Calculated properties

NiAu2Sn4 [R-3m] was studied in PBEsol, where its formation energy equals -0.19 eV per atom.